Simulation summary

When argyrodite Cu7PS6 [P213, no. 198] is calculated with DFT-r2SCAN, the occupation n_3d per Cu atom is 9.8, the occupied Cu 3d band centre relative to the VBM is -1.94 eV, the occupation n_3p per P atom is 2.9, the occupation n_3p per S atom is 4.7 and the occupied S 3p band centre relative to the VBM is -4.46 eV.
When Ni4Zn8In [I4/mmm] is calculated with DFT-r2SCAN, the formation energy from the elements is -0.15 eV atom⁻¹.
When ZnRh5S8 [F-43m] is calculated with DFT-r2SCAN, the effective density of states in the valence band at room temperature is 6e+20 cm⁻³, the valence-band separation E_v1 − E_v2 within the VBM spin channel is 0.00 eV and the energy offset to the valence-band maximum of the other spin channel is 0.18 eV.
We ran DFT-r2SCAN on Ni4Ca2SiP3 [P4mm, no. 99] and found that its reflectance dip wavelength is 530 nm and its reflectance R(λ_dip) is 35 %.
We ran DFT-HSE06 on NiRb4F6 [R-3c, no. 167] and found that its calculated lowest direct bandgap is 6.08 eV.
When SrGe3S4 [Pm, no. 6] is calculated with DFT-HSE06, the calculated lowest direct bandgap is 1.22 eV and the calculated band gap with SOC is 1.19 eV.
We ran DFT-r2SCAN on InAu6Pd [Amm2, no. 38] and found that its average volume per atom is 17.5 Å³ per atom.
When PuNpLi2N4 [I-4m2, no. 119] is calculated with r2SCAN shifted to the HSE06 gap, the calculated energy difference ΔE (absorption onset minus band gap) is 0.17 eV, the absorption threshold for vertical transitions at α = 10 μm⁻¹ is 1.71 eV, the direct-transition absorption coefficient α(589 nm) is 22 per μm and the theoretical maximum power conversion efficiency of a 0.5 μm thick solar cell from direct absorption is 28.1 %.
When Ba3OS2 [P-3m1, no. 164] is calculated with DFT-HSE06, the calculated E_gap is 3.06 eV.
When RhMnCuSe4 [Imma, no. 74] is calculated with DFT-r2SCAN, the electronic DOS at the Fermi energy is 0.36 per eV per atom.
When Ag3Y2Sr [P4/mmm, no. 123] is calculated with DFT-r2SCAN, the bulk modulus K is 54 GPa.
When Ag5BrCl5 [C2/m, no. 12] is calculated with DFT-r2SCAN, the mean atoms-in-molecules (AIM) charge on Ag is 0.66 e, the mean atoms-in-molecules (AIM) charge on Br is -0.45 e and the mean atoms-in-molecules (AIM) charge on Cl is -0.57 e.